| Formula | Symmetry | Functional | Result |
|---|---|---|---|
| CoTi3Se6 | R-3 | DFT (r2SCAN) | shear modulus 44.7 GPa; Young modulus 107 GPa; Poisson ratio 0.20; density 5.64 g/cm^3; bulk modulus (K) 59.6 GPa; universal anisotropy 0.22 |
| orthorhombic Pd$_{14}$NiMg | Amm2 | DFT (r2SCAN) | minimum Ni–Pd interatomic distance 2.66 angstrom; minimum Mg–Pd interatomic distance 2.69 angstrom; nearest-neighbour Pd–Pd distance 2.72 angstrom |
| Zr2SbS | R3m | DFT (r2SCAN) | partial DOS of Zr 4d states at E$_F$ per eV and Zr atom 0.93; partial DOS of Sb 5s states at E$_F$ per eV and Sb atom 0.026; partial DOS of Sb 5p states at E$_F$ per eV and Sb atom 0.17; partial DOS of S 3p states at E$_F$ per eV and S atom 0.090 |
| MoRh7 | Fm-3m | DFT (r2SCAN) | shear modulus 165 GPa; Young modulus 416 GPa; Poisson ratio 0.26; density 12.2 g/cm^3; bulk modulus (K) 287 GPa; universal anisotropy 0.30 |